HSE06 ΔSCF on r2SCAN+rVV10 geometries predicts that an O atom (in C3H6O; bonded to C, and to Si of the surface) of reacted acetone (turned into C4H9O (with CH3 from the slab, on Si)) on amorphous SiO2 with 4.1 Si-CH3 per nm² (coverage 0.69 per nm²) (remark: not checked against measurements; one small patch, and a learned potential made the glass; other products may be lower) has a core-level O 1s binding-energy shift (relative to O bonded to C in gaseous acetone) of -0.82 eV.
r2SCAN ΔSCF predicts that an O atom (neighbours Ga at 1.86 Å (which has 4 O), Zn at 1.98 Å (5 O), Ga at 2.09 Å (6 O), In at 2.39 Å (3 O); 3.49 Å from the defect) at an O vacancy (charge 0; the missing O was bonded to 1 In, 1 Ga and 2 Zn; nearest metals In at 1.5 Å, Ga at 1.8 Å, Zn at 2.2 Å, Zn at 2.7 Å and Ga at 3.5 Å) in amorphous InGaZnO4 (cooled at 3 K/ps) (remark: not checked against measurements; a learned potential made the glass; includes a lasting rearrangement of the glass) has an E_B(O 1s) − ⟨E_B(O 1s, defect-free film)⟩ of 0.13 eV.
HSE06 ΔSCF on r2SCAN geometries predicts that an O atom (neighbours Ga at 1.88 Å (which has 4 O), In at 2.05 Å (5 O), In at 2.06 Å (5 O); 2.43 Å from the defect) at an O vacancy (charge 0; the missing O was bonded to 3 In and 1 Zn; nearest metals Zn at 1.8 Å, In at 2.1 Å, In at 2.6 Å, In at 2.7 Å and Ga at 3.1 Å) in amorphous InGaZnO_x (In/Ga/Zn molar ratio 4/2/3) (remark: not checked against measurements; a learned potential made the glass) has an E_B(O 1s) − ⟨E_B(O 1s, defect-free film)⟩ of -0.02 eV.
r2SCAN ΔSCF predicts that selenium replacing oxygen in m-HfO2 (charge +2, on the O site with 3 Hf at 2.04 to 2.14 Å, atom: O with 1 Se at 1.92 Å and 3 Hf at 2.13 to 2.25 Å, 1.9 Å from the defect) (remark: such values missed their lab check) has an O 1s core-level shift relative to the same site in the perfect crystal of 1.59 eV, an O 1s binding energy minus its site-averaged value in the defect-free lattice of 1.35 eV, an O 1s BE shift due to initial-state effects, relative to the same lattice site in the pristine bulk of 2.08 eV and a core-hole screening component of the oxygen 1s XPS chemical shift vs. the same crystallographic site in the defect-free crystal of -0.49 eV.
PBEsol ΔSCF on r2SCAN geometries predicts that the complex formed by nitrogen replacing oxygen and interstitial hydrogen in beta-Ga2O3 (charge 0, on the O site with 3 Ga at 1.84 to 1.94 Å, atom: O with 3 Ga at 1.86 to 1.98 Å, 1.7 Å from the defect) (remark: such values missed their lab check) has an O 1s core-level shift relative to the same site in the perfect crystal of 0.22 eV and an O 1s binding energy minus its site-averaged value in the defect-free lattice of 0.33 eV.
PBEsol ΔSCF on HSE06 geometries predicts that an O atom (bonded to 3 Al at 1.77 to 1.85 Å; 1.6 Å into the amorphous Al2O3 from the interface) in a stack of amorphous Al2O3 on amorphous InGaZn4O7 (remark: atoms' shifts narrowly missed their lab check; one small model of the interface; includes this model's interface dipole) has an O 1s core-electron binding energy shift (ΔCEBE), with the a-InGaZn4O7 interior average set to zero of 0.17 eV, an initial-state component of the oxygen 1s chemical shift from the mean peak position inside the amorphous InGaZn4O7 of -1.22 eV and a final-state part of the O 1s CLS (vs. a-InGaZn4O7 interior mean) of 1.39 eV.
r2SCAN ΔSCF on r2SCAN+rVV10 geometries gives an O atom (in OH; bonded to H, and to Al of the surface; accepting an H bond from O) of reacted H2O (split into OH (on Al) and H (on O)) on bare non-crystalline Al2O3 (0.90 nm⁻² coverage) (remark: not checked against measurements; one small patch, and a learned potential made the glass; other products may be lower) an O 1s core-level shift with respect to O bound to 2 H atoms in gaseous H2O of -2.01 eV, an initial-state contribution to the O 1s core-level shift relative to O bonded to 2 H in gas-phase H2O of 0.07 eV and a final-state relaxation contribution to the O 1s chemical shift from oxygen bonded to 2 hydrogen atoms in the free H2O molecule of -2.08 eV.
LAK ΔSCF on r2SCAN geometries gives an O atom (neighbours Ga at 1.82 Å (which has 4 O), Ga at 1.92 Å (5 O), Zn at 1.92 Å (4 O)) in amorphous In-Ga-Zn oxide (In:Ga:Zn = 2:1:2) (defect-free, quenched sample 1) (remark: not checked against measurements; a learned potential made the glass) an E_B(O 1s) − ⟨E_B(O 1s, defect-free film)⟩ of 0.50 eV.
PBEsol ΔSCF on r2SCAN+rVV10 geometries predicts that an O atom (bonded to C, and to Ru of the surface) of intact adsorbed CF3COOH on O(2×2)/Ru(0001) surface with hcp-site O at 1/4 ML coverage (0.99 nm⁻² coverage) (remark: not checked against measurements) has a BE(O 1s) + Φ(adsorbate-free surface) − BE(O 1s, O bonded to C in CF3COOH gas) of -1.85 eV.